Calculated properties

2H-MoS₂ (P6₃/mmc), N_S-Ta_Mo associate, 2H polytype, at the measured lattice, charge -1, Cs symmetry by RPBE → mean distance from N to 2 Mo neighbours (for the defect's N) 2.019 Å